DFT results

a single Cu adatom on Cu(100) with Mg in a quarter of its top layer by r2SCAN+rVV10 (remark: the adatom is metastable, as it's lower once it enters or rearranges the surface; the added element's arrangement is assumed) -> nearest Cu neighbor distance at the minimum-energy binding site 2.34 Å, height above the topmost atom of the clean surface at the most stable adsorption site 1.24 Å, Bader charge in the most favourable adsorption site -0.33 e, abs(μ$_{spin}$) on the adatom (Hirshfeld, lowest site) 0.00 Bohr magnetons